First-principles data

wurtzite AlN (space group P6_3mc, hexagonal), native Al interstitial, charge +2, spin 1/2, about C3v symmetry, nucleus: N with 4 Al at 1.87 to 1.89 Å, 5.7 Å from the atom with the most spin, mean of 3 alike by DFT-HSE06 (remark: this charge is never the stable one; rough, as it's sensitive to the k-mesh) => ¹⁴N principal hyperfine coupling constant (smallest in magnitude) 3.72 MHz, intermediate-magnitude principal value of the ¹⁴N hyperfine tensor 3.74 MHz, largest-magnitude principal component of the nitrogen-14 hyperfine interaction 4.54 MHz, core spin-polarisation contribution to the ¹⁴N Fermi contact term -0.15 MHz
wurtzite GaN (space group P6_3mc, hexagonal), Ga vacancy next to an Al dopant on a Ga site, charge 0, spin 3/2, about Cs symmetry, nucleus: N with 3 Ga at 1.91 to 1.92 Å, 3.49 Å from the atom with the most spin by DFT-HSE06 => ¹⁴N principal hyperfine coupling constant (smallest in magnitude) 2.10 MHz, intermediate-magnitude principal value of the ¹⁴N hyperfine tensor 2.11 MHz, largest-magnitude principal component of the nitrogen-14 hyperfine interaction 33.8 MHz, core spin-polarisation contribution to the ¹⁴N Fermi contact term -10.9 MHz
beta-Si3N4, Ge dopant on a Si site next to a C dopant on a N site, charge 0, spin 1/2, on the N site with 3 Si at a mean 1.73 Å, about Cs symmetry, nucleus: N with 3 Si at 1.73 Å, 2.88 Å from the atom with the most spin, mean of 2 alike by DFT-HSE06 => ¹⁴N principal hyperfine coupling constant (smallest in magnitude) 1.47 MHz, intermediate-magnitude principal value of the ¹⁴N hyperfine tensor 1.51 MHz, largest-magnitude principal component of the nitrogen-14 hyperfine interaction 3.98 MHz, core spin-polarisation contribution to the ¹⁴N Fermi contact term -0.61 MHz
sinoite (Si2N2O), Cu dopant on a Si site, charge -2, spin 1/2, about C1 symmetry, nucleus: N with 2 Si at 1.65 Å and 1 Cu at 1.96 Å, 1.96 Å from the atom with the most spin by DFT-HSE06 => ¹⁴N principal hyperfine coupling constant (smallest in magnitude) 18.9 MHz, intermediate-magnitude principal value of the ¹⁴N hyperfine tensor 19.0 MHz, largest-magnitude principal component of the nitrogen-14 hyperfine interaction 28.9 MHz, core spin-polarisation contribution to the ¹⁴N Fermi contact term -2.52 MHz